First-principles data

## H3Cu2O3Cl (space group R-3m), (10-10) biaxial strain, ε = +2.4%
DFT-PBEsol results
N(E) within ~0.4 eV of EF: 0.411 states/eV per atom
E_strained − E_unstrained: 3.118 meV per atom
half-trace of the in-plane stress tensor (compression negative): 2.228 GPa

## NbMo5N6 (space group C2/m), -1.5% uniaxial strain along [001]
DFT-r2SCAN results
N(E) within ~0.4 eV of EF: 0.423 states/eV per atom
E_strained − E_unstrained: 4.805 meV per atom
uniaxial stress σ (positive in tension): -10.08 GPa

## Ti4V3N7 (space group C2/m), +2% uniaxial strain along [100]
DFT-PBEsol results
N(E) within ~0.4 eV of EF: 0.501 states/eV per atom
E_strained − E_unstrained: 4.488 meV per atom
uniaxial stress σ (positive in tension): 7.836 GPa

## Hf2CN (space group P2/m)
DFT-PBE results
N(E) within ~0.4 eV of EF: 0.227 states/eV per atom
E − E(Pm ordering): -5.770 meV per atom

## Nb2CN (space group Imma)
DFT-PBEsol results
N(E) within ~0.4 eV of EF: 0.373 states/eV per atom

## ordered Pt2Ge0.5Si0.5 (space group Pmmn)
DFT-r2SCAN results
N(E) within ~0.4 eV of EF: 0.381 states/eV per atom

## trirutile Cr2WO6, FM ordering
RPBE results
N(E) within ~0.4 eV of EF: 0.168 states/eV per atom
spin polarisation in the vicinity of the Fermi level: 69.87 %
largest local magnetic moment (spin contribution): 2.666 μ_B
lab value: Cr2WO6 (P42/mnm): ordered moment 2.14 μB (for Cr, 4.2 K)

## WVO4 (space group Cmmm), alternating spin-up and spin-down (110) planes
DFT-PBE results
N(E) within ~0.4 eV of EF: 0.460 states/eV per atom
largest local magnetic moment (spin contribution): 1.309 μ_B
energy difference E − EFM (reference initialized as FM): -32.14 meV per V atom

## TaMo5N6 (space group C2/m)
DFT-PBE results
N(E) within ~0.4 eV of EF: 0.428 states/eV per atom

## Hf3CoNiSi3 (space group Amm2), +1.6% biaxial strain in the (001) plane, other dimensions held
DFT-PBE results
N(E) within ~0.4 eV of EF: 0.636 states/eV per atom
E_strained − E_unstrained: 9.128 meV per atom
half-trace of the in-plane stress tensor (compression negative): 5.786 GPa

## Mo6NiSe8 (space group R-3)
DFT-PBE results
N(E) within ~0.4 eV of EF: 0.692 states/eV per atom
spin polarisation in the vicinity of the Fermi level: -13.75 %
largest local magnetic moment (spin contribution): 0.429 μ_B

## NiAs-type chromium antimonide, alternating spin-up and spin-down (10-10) planes
SCAN results
N(E) within ~0.4 eV of EF: 0.449 states/eV per atom
largest local magnetic moment (spin contribution): 3.269 μ_B
lab value: CrSb (hexagonal, P63/mmc): ordered moment 2.7 μB (for Cr, neutron diffraction)